## Na3Ni2AlO6 in No. 12, double counting: following, kelvin: 600
PBEsol+DMFT at 600 K results
magnetic ions' share of the states at the poorer edge of that gap: 0.0 %